symmetrically dimerized bare diamond(100)(2×1) surface, Cl atom (bonded to Mo, and to C of the surface) of intact adsorbed MoO2Cl2, surface coverage 0.99 nm⁻²; PBEsol ΔSCF on r²SCAN+rVV10 geometries (remark: not checked against measurements; partly dissociated, with a bond stretched by over 18%); Cl 2p3/2 binding energy minus that of Cl bonded to Mo in gaseous MoO$_{2}$Cl$_{2}$: -0.97 eV
clean ($\bar{1}$11)-oriented monoclinic HfO$_{2}$ surface, Cl atom (bonded to Mo, and to Hf of the surface; Cl-Mo 2.69 Å, Cl-surface Hf 2.54 Å) of intact adsorbed MoOCl4, surface coverage 0.76 nm⁻²; PBEsol ΔSCF on r²SCAN+rVV10 geometries (remark: not checked against measurements); Cl 2p3/2 binding energy minus that of Cl bonded to Mo in gaseous MoOCl$_{4}$: -2.28 eV
clean Cu(111) surface, Cl atom (bonded to Al, and to Cu of the surface; one of 2 alike) of intact adsorbed AlMeCl2, surface coverage 1.14 nm⁻²; RPBE ΔSCF on r²SCAN+rVV10 geometries (remark: not checked against measurements); core-level Cl 2p3/2 binding-energy shift (relative to Cl bonded to Al in gaseous AlMeCl2, after adding the adsorbate-free surface's work function): -2.60 eV
clean W(110) surface, Cl atom (bonded to Zr, and to W of the surface; one of 3 alike) of intact adsorbed ZrCl4, surface coverage 0.88 nm⁻²; r²SCAN ΔSCF on r²SCAN+rVV10 geometries (remark: not checked against measurements; partly dissociated, with a bond stretched by over 18%); Cl 2p3/2 binding energy shift relative to Cl bonded to Zr in gas-phase ZrCl$_{4}$ (work function of the adsorbate-free surface added): -2.17 eV; Cl 2p3/2 BE shift, initial-state part (adsorbate-free surface WF added, reference: Cl bonded to Zr in gas-phase ZrCl$_{4}$): 0.36 eV; electronic relaxation part of the work-function-corrected chlorine 2p3/2 XPS shift vs. Cl attached to Zr in ZrCl$_{4}$ vapour (Φ of the adsorbate-free surface added): -2.53 eV
clean α-Al$_{2}$O$_{3}$(0001), Cl atom (bonded to Al of the surface) of reacted WCl6 (split into Cl5OW (with O from the slab, on Al) and Cl (on Al)), surface coverage 0.73 nm⁻²; PBEsol ΔSCF on r²SCAN+rVV10 geometries (remark: not checked against measurements; other products may be lower); Cl 2p3/2 binding energy minus that of Cl bonded to W in gaseous WCl$_{6}$: -1.76 eV
clean Si(111)-(2×2) adatom–rest-atom surface, Cl atom (bonded to Si of the surface) of reacted SiMe3Cl (split into C3H9Si (on Si) and Cl (on Si)), surface coverage 0.65 nm⁻²; r²SCAN ΔSCF on r²SCAN+rVV10 geometries (remark: not checked against measurements; the real surface's full reconstruction is left out; other products may be lower); shift in chlorine 2p3/2 binding energy from that of chlorine bonded to silicon in trimethylchlorosilane (TMCS) vapor: -1.52 eV; initial-state part of the Cl 2p3/2 shift (relative to Cl bonded to Si in gaseous SiMe3Cl): 0.73 eV; final-state (screening) part of the Cl 2p3/2 shift (relative to Cl bonded to Si in gaseous SiMe3Cl): -2.25 eV
distorted cubic TaN(100) without adsorbates, Cl atom (in ClSi; bonded to Si, and to Ta of the surface) of reacted SiCl2 (split into ClSi (on N and Ta) and Cl (on Ta)), surface coverage 0.65 nm⁻²; r²SCAN ΔSCF on r²SCAN+rVV10 geometries (remark: not checked against measurements; the thin slab distorts; the surface is metastable, as it has a lower form; includes a rearrangement of the slab; the slab is probably too thin, so it may be 0.4 eV off; other products may be lower); Cl 2p3/2 binding energy shift relative to Cl bonded to Si in gas-phase SiCl$_{2}$ (work function of the adsorbate-free surface added): -3.34 eV; Cl 2p3/2 BE shift, initial-state part (adsorbate-free surface WF added, reference: Cl bonded to Si in gas-phase SiCl$_{2}$): -0.81 eV; electronic relaxation part of the work-function-corrected chlorine 2p3/2 XPS shift vs. Cl attached to Si in SiCl$_{2}$ vapour (Φ of the adsorbate-free surface added): -2.53 eV
Ir(111) slab with a p(2×2) array of O adatoms in threefold fcc positions (¼ monolayer), Cl atom (bonded to Nb, and to Ir of the surface; one of 2 alike) of intact adsorbed NbCl5, surface coverage 0.98 nm⁻²; PBEsol ΔSCF on r²SCAN+rVV10 geometries (remark: not checked against measurements; partly dissociated, with a bond stretched by over 18%; at best metastable, as a reacted form is lower; a bond of the surface opens); ΔE$_{B}$(Cl 2p3/2) + Φ(adsorbate-free surface), relative to the average over 5 Cl bonded to Nb in gaseous NbCl$_{5}$: -2.20 eV
ZrO$_{2}$($\bar{1}$11) (monoclinic, hydroxylated, bridging OH at 4.5 nm⁻²), Cl atom (bonded to Ta) of intact adsorbed TaCl5, surface coverage 0.75 nm⁻²; r²SCAN ΔSCF on r²SCAN+rVV10 geometries (remark: not checked against measurements; a bond of the surface opens); ΔBE Cl 2p3/2 vs. gaseous TaCl$_{5}$ reference averaged over 5 Cl atoms bonded to Ta: -3.07 eV; initial-state contribution to the Cl 2p3/2 core-level shift relative to Cl bonded to Ta in gaseous TaCl$_{5}$, a mean over 5 such atoms: -2.05 eV; screening-induced part of the Cl 2p3/2 core-level shift relative to the average of 5 Cl atoms bonded to Ta in free TaCl$_{5}$ molecules: -1.02 eV
clean NiAl(110), Cl atom (bonded to W, and to Al of the surface; Cl-W 2.43 Å, Cl-surface Al 2.34 Å; one of 2 alike) of intact adsorbed WOCl4, surface coverage 1.08 nm⁻²; RPBE ΔSCF on r²SCAN+rVV10 geometries (remark: not checked against measurements; partly dissociated, with a bond stretched by over 18%); Cl 2p3/2 binding energy shift relative to Cl bonded to W in gas-phase WOCl$_{4}$ (work function of the adsorbate-free surface added): -2.31 eV
bare Rh(111), Cl atom (bonded to Si, and to Rh of the surface; one of 2 alike) of intact adsorbed SiMeCl3, coverage 1.01 per nm²; RPBE ΔSCF on r²SCAN+rVV10 geometries (remark: not checked against measurements; at best metastable, as a reacted form is lower); core-level Cl 2p3/2 binding-energy shift (relative to Cl bonded to Si in gaseous SiMeCl3, after adding the adsorbate-free surface's work function): -1.06 eV
TiO$_{2}$(101) (anatase, clean surface), Cl atom (bonded to Cl, and to Ti of the surface) of intact adsorbed Cl2, surface coverage 0.86 nm⁻²; r²SCAN ΔSCF on r²SCAN+rVV10 geometries (remark: not checked against measurements; less sure, as electrons probably drifted into a level that the hole pulls down); Cl 2p3/2 core-level shift (CLS) from Cl bonded to Cl in the free Cl$_{2}$ molecule: -1.22 eV; final-state contribution to the Cl 2p3/2 core-level shift relative to Cl bonded to Cl in gas-phase Cl$_{2}$: -2.16 eV
clean Co(0001) surface, Cl atom (in Cl3OW; bonded to W, and to 2 Co of the surface) of reacted WOCl4 (split into Cl3OW (on Co) and Cl (on Co)), surface coverage 1.19 nm⁻²; r²SCAN ΔSCF on r²SCAN+rVV10 geometries (remark: not checked against measurements; other products may be lower); Cl 2p3/2 binding energy shift relative to Cl bonded to W in gas-phase WOCl$_{4}$ (work function of the adsorbate-free surface added): -2.18 eV; Cl 2p3/2 BE shift, initial-state part (adsorbate-free surface WF added, reference: Cl bonded to W in gas-phase WOCl$_{4}$): 0.38 eV; electronic relaxation part of the work-function-corrected chlorine 2p3/2 XPS shift vs. Cl attached to W in WOCl$_{4}$ vapour (Φ of the adsorbate-free surface added): -2.56 eV
bixbyite Y$_{2}$O$_{3}$(111) fluorinated to 3.1 bridge-bonded F atoms nm⁻², Cl atom (bonded to 3 Y of the surface) of reacted MoO2Cl2 (split into ClMoO2 (on O and Y) and Cl (on Y)), surface coverage 0.52 nm⁻²; HSE06 ΔSCF on r²SCAN+rVV10 geometries (remark: not checked against measurements; other products may be lower); Cl 2p3/2 binding energy minus that of Cl bonded to Mo in gaseous MoO$_{2}$Cl$_{2}$: -3.54 eV
bare (111) slab of bixbyite-phase In$_{2}$O$_{3}$, Cl atom (in Cl3Ti; bonded to Ti, and to In of the surface) of reacted TiCl4 (split into Cl3Ti (on In and O) and Cl (on In)), surface coverage 0.56 nm⁻²; PBEsol ΔSCF on r²SCAN+rVV10 geometries (remark: not checked against measurements; other products may be lower); Cl 2p3/2 binding energy minus that of Cl bonded to Ti in gaseous TiCl$_{4}$: -2.20 eV
adsorbate-free wurtzite-type ZnO(10$\bar{1}$0), Cl atom (bonded to 2 Zn of the surface) of the adsorbed product of the step SiCl3* → SiCl2* + Cl* (earlier: Si2Cl6 dissociates at its bond to SiCl3; SiCl3 = trichlorosilyl), surface coverage 0.75 nm⁻²; r²SCAN ΔSCF on r²SCAN+rVV10 geometries (remark: not checked against measurements; the product may have lower forms); Cl 2p3/2 binding energy minus that of Cl bonded to Si in gaseous Si$_{2}$Cl$_{6}$: -3.05 eV; initial-state contribution to the chlorine 2p3/2 chemical shift from chlorine bonded to silicon in Si$_{2}$Cl$_{6}$ vapour: -1.55 eV; final-state term of ΔBE(Cl 2p3/2) vs. gas-phase Si$_{2}$Cl$_{6}$ (reference Cl bonded to Si): -1.50 eV
bare hexagonal La2O3(0001), Cl atom (in ClH2Si; bonded to Si, and to La of the surface) of reacted SiH2Cl2 (split into ClH2Si (on La and O) and Cl (on La)), coverage 0.83 per nm²; HSE06 ΔSCF on r²SCAN+rVV10 geometries (remark: not checked against measurements; other products may be lower; a little less sure, as it converged slowly); Cl 2p3/2 binding energy minus that of Cl bonded to Si in gaseous SiH$_{2}$Cl$_{2}$: -2.05 eV
clean Si-Co-Si trilayer-terminated CoSi$_{2}$(111), Cl atom (in Cl2MoO; bonded to Mo) of reacted MoOCl4 (split into Cl2MoO (on Co and Si), Cl (on Si) and Cl (on Co and Si)), surface coverage 0.91 nm⁻²; RPBE ΔSCF on r²SCAN+rVV10 geometries (remark: not checked against measurements; other products may be lower); Cl 2p3/2 binding energy shift relative to Cl bonded to Mo in gas-phase MoOCl$_{4}$ (work function of the adsorbate-free surface added): -2.81 eV
OH/H-terminated AlN(10$\bar{1}$0) (one OH on each top-layer Al, one H on each top-layer N), Cl atom (bonded to Si; one of 4 alike) of intact adsorbed SiCl4, surface coverage 1.08 nm⁻²; HSE06 ΔSCF on r²SCAN+rVV10 geometries (remark: not checked against measurements; the surface is metastable, as it has a lower form; at best metastable, as a reacted form is lower); Cl 2p3/2 binding energy minus that of Cl bonded to Si in gaseous SiCl$_{4}$: -3.57 eV
(111) surface of TiN with a full NH overlayer where the next nitrogen layer would lie, Cl atom (bonded to Zr; accepting an H bond from N; one of 4 alike) of intact adsorbed ZrCl4, surface coverage 1.08 nm⁻²; r²SCAN ΔSCF on r²SCAN+rVV10 geometries (remark: not checked against measurements; an idealized termination); Cl 2p3/2 binding energy shift relative to Cl bonded to Zr in gas-phase ZrCl$_{4}$ (work function of the adsorbate-free surface added): -5.63 eV; Cl 2p3/2 BE shift, initial-state part (adsorbate-free surface WF added, reference: Cl bonded to Zr in gas-phase ZrCl$_{4}$): -3.87 eV; electronic relaxation part of the work-function-corrected chlorine 2p3/2 XPS shift vs. Cl attached to Zr in ZrCl$_{4}$ vapour (Φ of the adsorbate-free surface added): -1.76 eV
Ru(0001), with a quarter layer of O in hcp hollows (2×2), Cl atom (bonded to Al, and to Ru of the surface; one of 2 alike) of intact adsorbed AlMeCl2, coverage 0.99 per nm²; RPBE ΔSCF on r²SCAN+rVV10 geometries (remark: not checked against measurements); core-level Cl 2p3/2 binding-energy shift (relative to Cl bonded to Al in gaseous AlMeCl2, after adding the adsorbate-free surface's work function): -1.95 eV
amorphous Ta$_{2}$O$_{5}$ surface at a coverage of 4.7 OH per nm², Cl atom (bonded to Hf, and to Ta of the surface) of intact adsorbed HfCl4, surface coverage 0.79 nm⁻²; r²SCAN ΔSCF on r²SCAN+rVV10 geometries (remark: not checked against measurements; one small patch, and a learned potential made the glass; the surface is metastable, as it has a lower form); Cl 2p3/2 binding energy minus that of Cl bonded to Hf in gaseous HfCl$_{4}$: -2.81 eV; initial-state contribution to the chlorine 2p3/2 chemical shift from chlorine bonded to hafnium in HfCl$_{4}$ vapour: -1.48 eV; final-state term of ΔBE(Cl 2p3/2) vs. gas-phase HfCl$_{4}$ (reference Cl bonded to Hf): -1.33 eV
clean Au(111) surface, Cl atom (in Cl4Mo; bonded to Mo; Cl-Mo 2.25 Å) of the adsorbed product of the step MoCl5 → MoCl4* + Cl*, surface coverage 0.86 nm⁻²; r²SCAN ΔSCF on r²SCAN+rVV10 geometries (remark: not checked against measurements; the real surface's full reconstruction is left out; the product may have lower forms); Cl 2p3/2 binding energy shift relative to Cl bonded to H in gas-phase HCl (work function of the adsorbate-free surface added): -4.56 eV; Cl 2p3/2 BE shift, initial-state part (adsorbate-free surface WF added, reference: Cl bonded to H in gas-phase HCl): -0.49 eV; electronic relaxation part of the work-function-corrected chlorine 2p3/2 XPS shift vs. Cl attached to H in HCl vapour (Φ of the adsorbate-free surface added): -4.07 eV
clean Pd(111) surface, Cl atom (bonded to 3 Pd of the surface) of reacted HCl (split into Cl (on Pd) and H (on Pd)), surface coverage 0.95 nm⁻²; PBEsol ΔSCF on r²SCAN+rVV10 geometries (remark: not checked against measurements; other products may be lower); Cl 2p3/2 binding energy shift relative to Cl bonded to H in gas-phase HCl (work function of the adsorbate-free surface added): -3.91 eV
(0001) face of low quartz (α-SiO$_{2}$), terminated by geminal silanols at 9.7 per nm², Cl atom (in Cl5Si2; bonded to Si; one of 5 alike) of the adsorbed product of the step O-H* + Si2Cl6 → O-Si(SiCl3)Cl2* + HCl (SiCl3 = trichlorosilyl), surface coverage 0.70 nm⁻²; r²SCAN ΔSCF on r²SCAN+rVV10 geometries (remark: not checked against measurements; the product may have lower forms); Cl 2p3/2 binding energy minus that of Cl bonded to Si in gaseous Si$_{2}$Cl$_{6}$: -0.50 eV; initial-state contribution to the chlorine 2p3/2 chemical shift from chlorine bonded to silicon in Si$_{2}$Cl$_{6}$ vapour: 0.04 eV; final-state term of ΔBE(Cl 2p3/2) vs. gas-phase Si$_{2}$Cl$_{6}$ (reference Cl bonded to Si): -0.54 eV
bare (10$\bar{1}$0)-oriented β-Si$_{3}$N$_{4}$ surface, Cl atom (bonded to H, and to Si of the surface) of intact adsorbed HCl, surface coverage 0.76 nm⁻²; r²SCAN ΔSCF on r²SCAN+rVV10 geometries (remark: not checked against measurements; at best metastable, as a reacted form is lower; less sure, as electrons probably drifted into a level that the hole pulls down); Cl 2p3/2 binding energy minus that of Cl bonded to H in gaseous HCl: 0.76 eV; final-state term of ΔBE(Cl 2p3/2) vs. gas-phase HCl (reference Cl bonded to H): -2.13 eV
bare amorphous InGaZnO4, Cl atom (bonded to Ta, and to Ga of the surface) of intact adsorbed TaCl5, coverage 0.86 per nm²; PBEsol ΔSCF on r²SCAN+rVV10 geometries (remark: not checked against measurements; one small patch, and a learned potential made the glass; partly dissociated, with a bond stretched by over 18%; a bond of the surface opens); ΔBE Cl 2p3/2 vs. gaseous TaCl$_{5}$ reference averaged over 5 Cl atoms bonded to Ta: -0.60 eV
Ge(100)-(2×1) slab with one OH at the same end of every dimer in a row and one H at the opposite end, Cl atom (bonded to Ge of the surface) of reacted BCl3 (split into BCl2HO (with OH from the slab, with no bond to the surface) and Cl (on Ge)), surface coverage 0.78 nm⁻²; HSE06 ΔSCF on r²SCAN+rVV10 geometries (remark: not checked against measurements; other products may be lower); Cl 2p3/2 binding energy minus that of Cl bonded to B in gaseous BCl$_{3}$: -3.60 eV
bare β-Ga2O3(010), Cl atom (in Cl4Si2; bonded to Si; one of 4 alike) of reacted Si2Cl6 (split into Cl4Si2 (on O) and 2 × Cl (on Ga)), coverage 0.73 per nm²; PBEsol ΔSCF on r²SCAN+rVV10 geometries (remark: not checked against measurements; the surface is metastable, as it has a lower form; other products may be lower); Cl 2p3/2 binding energy minus that of Cl bonded to Si in gaseous Si$_{2}$Cl$_{6}$: -1.41 eV
pristine (001) facet of C54-type TiSi$_{2}$, Cl atom (bonded to Ti of the surface; one of 2 alike) of reacted SOCl2 (split into S (on Si and Ti), O (on Si and Ti) and 2 × Cl (on Ti)), surface coverage 0.64 nm⁻²; PBEsol ΔSCF on r²SCAN+rVV10 geometries (remark: not checked against measurements; the thin slab distorts; the surface is metastable, as it has a lower form; other products may be lower); Cl 2p3/2 binding energy shift relative to Cl bonded to S in gas-phase SOCl$_{2}$ (work function of the adsorbate-free surface added): -4.56 eV
Si$_{0.5}$Ge$_{0.5}$(100) with OH and H coadsorbed at the Si and Ge sites, respectively, of every dimer, on alternate sides of the row, Cl atom (bonded to Hf; one of 4 alike) of intact adsorbed HfCl4, surface coverage 0.82 nm⁻²; r²SCAN ΔSCF on r²SCAN+rVV10 geometries (remark: not checked against measurements; one random arrangement of the alloy); Cl 2p3/2 binding energy minus that of Cl bonded to Hf in gaseous HfCl$_{4}$: -2.04 eV; initial-state contribution to the chlorine 2p3/2 chemical shift from chlorine bonded to hafnium in HfCl$_{4}$ vapour: -0.83 eV; final-state term of ΔBE(Cl 2p3/2) vs. gas-phase HfCl$_{4}$ (reference Cl bonded to Hf): -1.21 eV